{"formula": "cyclo[C(C)CHCHCHCH](ads) on Ir(111)", "xc": "rev-vdW-DF2", "d_min(C–Ir), adsorbate C to surface Ir [Å]": 2.00, "max. C-C bond length (adsorbate) [Å]": 1.50}